Compound  Symmetry  System  Method  Remark  Result
low-density a-InGaZnO₄ (ρ = 5.53 g/cm³)  -  Ga atom (bonded to 5 O; 3.72 Å from the defect) at an O vacancy (charge 0; the missing O was bonded to 1 In and 2 Ga; nearest metals Ga at 1.6 Å, In at 1.7 Å, Ga at 2.5 Å, Zn at 3.0 Å and Ga at 3.5 Å)  LAK on r2SCAN geometries  such values missed their lab check; a learned potential made the glass  quadrupole coupling C_Q of ⁷¹Ga -19.0 MHz
an antiparallel bilayer of HfS2 sliding from AbC AcB to AbC BaC stacking  -  at -4% biaxial strain, sites lettered from the bottom, anions in capitals  r2SCAN+rVV10  not checked against measurements  lattice constant (fixed at the lone layer's with this strain) 3.482 Å; change in the electrostatic potential step (vacuum above minus below) -127.8 mV; switchable 2D polarization (half the magnitude of the change in the vertical dipole per area) 0.566 pC/m; interlayer binding energy 18.03 meV/Å²; sliding barrier 11.03 meV per unit cell; sliding barrier per area 1.050 meV/Å²
an O vacancy near the interface of amorphous HfO2 on monolayer WS2  -  1.1 Å into the amorphous HfO2 from interface 1, at a site bonded to 2 Hf, Fermi level at the VBM of monolayer WS2, against O2 molecules  HISS  one site in one model; the defect moves or rebonds away from this site; a lower structure may be missing; not checked against measurements  formation energy (charge +2) -0.25 eV
(Na, Sc)-codoped w-ZnO with Na on 4.17% and Sc on 4.17% of cation sites  -  zero pressure, single Zn₄₄Na₂Sc₂O₄₈ SQS realization, uniform (no nucleation or domain walls) switching through the layered hexagonal structure  HSE06 on r2SCAN+rVV10 geometries  -  calculated band gap (at the transition state) 2.7 eV
a-SiO₂ (4.1 Si-CH₃/nm²)  -  Al atom (bonded to 3 Cl, and to O of the surface) of intact adsorbed AlCl3, surface coverage 0.69 nm⁻²  r2SCAN ΔSCF on r2SCAN+rVV10 geometries  not checked against measurements; one small patch, and a learned potential made the glass  core-level Al 2p3/2 binding-energy shift (relative to Al bonded to 3 Cl in gaseous AlCl3) -2.52 eV; initial-state part of the Al 2p3/2 shift (relative to Al bonded to 3 Cl in gaseous AlCl3) -1.71 eV; final-state (screening) part of the Al 2p3/2 shift (relative to Al bonded to 3 Cl in gaseous AlCl3) -0.81 eV
adsorbate-free monoclinic HfO₂(-111) surface  -  ordered monolayer of the carboxylic acid C5H10O2 (R-COOH → RCOO* + H*, R = butyl, H* on a surface anion), 2-molecule cell, 4.58 molecules/nm²  rev-vdW-DF2  this kind of calculation missed its lab check; such changes were mostly too negative  change in work function on coating (the step in the vacuum level, with no band bending) -1.56 eV
cubic Sc2O3  Ia-3  F on O's site, in its lowest form at each charge  HSE06  the supercell may bias an open shell's anisotropy; not checked against measurements  transition level above the valence band top at a hydrostatic volume change of -1.5% (0/-1) 5.429 eV; transition level above the valence band top at a hydrostatic volume change of +1.5% (0/-1) 5.314 eV; transition level above the valence band top at -2% biaxial strain in the (001) plane in the most favourable orientation (0/-1) 5.388 eV; transition level above the valence band top at +2% biaxial strain in the (001) plane in the most favourable orientation (0/-1) 5.196 eV; transition level above the valence band top at -1% strain under uniaxial stress along [110] in the most favourable orientation (0/-1) 5.362 eV; transition level above the valence band top at +1% strain under uniaxial stress along [110] in the most favourable orientation (0/-1) 5.326 eV
the gas-phase dissociative electron attachment e⁻ + CH2=CF → C2HF⁻ + H  -  parent molecule: 1-fluorovinyl radical  B2GP-PLYP-D3(BJ)//ωB97X-D3(BJ)  not checked against measurements  thermochemical threshold energy at 0 K 2.38 eV
bare Co(0001)  -  surface Co atom (bonded to 9 Co, and to Cl of the adsorbate; level with the adsorbate-free surface's top heavy atom; one of 3 alike) beside reacted MoO2Cl2 (split into ClMoO2 (on Co) and Cl (on Co)), coverage 1.19 per nm²  r2SCAN+rVV10  other products may be lower  shortest bond length Co-Co 2.39 Å; longest bond length Co-Co 2.55 Å; bond length Co-Cl (to the adsorbate) 2.30 Å
alpha-titanium  -  O hopping between interstitial positions, path: the lowest for long-range travel  RPBE  -  migration barrier 1.92 eV
amorphous phase of In-Ga-Zn-O with 4:1:1 cation stoichiometry  -  O atom (bonded to 3 In and 1 Zn; 3.69 Å from the defect) at an O vacancy (charge 0; the missing O was bonded to 4 In; nearest metals In at 1.7 Å, In at 1.9 Å, In at 2.4 Å, In at 2.7 Å and In at 3.5 Å)  HSE06 on r2SCAN geometries  such values missed their lab check; a learned potential made the glass  quadrupole coupling C_Q of ¹⁷O -3.80 MHz
reaction Hf(N(CH3)2)3(NH2)* → Hf(N(CH3)2)3* + NH2* on Hf/N-terminated HfN(100)  -  -  r2SCAN+rVV10//rev-vdW-DF2  the same calculation in rev-vdW-DF2 missed its lab check  activation barrier from the adsorbed reactant 1.23 eV